DFT results

When an O atom (neighbours Ga at 1.87 Å (which has 4 O), Ga at 1.87 Å (4 O), In at 2.13 Å (4 O); 2.81 Å from the defect) at an O vacancy holding one H (charge +1; as H on metal; the missing O was bonded to 3 In and 1 Ga; nearest metals In at 2.2 Å, Ga at 2.3 Å, In at 2.3 Å, In at 2.7 Å and Ga at 3.6 Å) in InGaZnO4 with an amorphous structure is calculated with HSE06 ΔSCF on r²SCAN geometries (remark: not checked against measurements; a learned potential made the glass; without the cell's charged background, about 0.2 eV higher per unit of positive charge), the core-level O 1s binding-energy shift (relative to its element's mean in the defect-free film) is 0.43 eV.